[r2SCAN] Mg2Mn3Mo5N10 [#160]: net moment = 0.0 μB per atom
[r2SCAN] WReB [#46]: calculated band gap = 0.0 eV
[r2SCAN+rVV10] AgP2 [P21/c]: shear modulus = 19 GPa, Young's modulus = 52 GPa
[r2SCAN] Rb10Pt9S14 [#160]: calculated band gap = 1.2 eV
[r2SCAN] Tm4B6O15 [C2/c]: bulk modulus = 174 GPa
[r2SCAN+rVV10] BaCaSi [#216]: density = 3.10 g/cm³, energy above competing phases = 128 meV/atom, cohesive energy = 3.51 eV/atom
[phonons at Γ and the response to a field (r2SCAN+rVV10)] ordered Sn0.5Ge0.5Te0.5S0.5 [#160], temperature: 300, bands: hse06, carriers: holes, doping: 19: static permittivity, as AMSET was given it = 59.2, polar phonon's effective energy = 25 meV
[r2SCAN] Mg4Pt3H5 [I4mm], (211) surface: surface energy = 1.0 J/m²
[r2SCAN+U] Fe2PtO5 [#15]: bulk modulus = 207 GPa
[r2SCANh] TlLaO2 [#166]: net moment = 0.0 μB per atom
[r2SCAN] MnFeSi2 (10-2) surface [#4]: surface energy = 1.9 J/m²
[r2SCAN] Ti2GaN (10-12) surface [#194]: work function = 3.6 eV
[r2SCAN+rVV10] SiB4As3 (100) surface [#215]: surface energy = 1.9 J/m²
[optB88-vdW] MoTeSe [R3m]: calculated least direct gap = 1.23 eV, calculated band gap with spin-orbit coupling = 0.69 eV
[r2SCAN] Al7O3(PO4)5 [C2]: bulk modulus = 43 GPa
[r2SCAN] TiTaB2 (110) surface [#47]: work function = 4.2 eV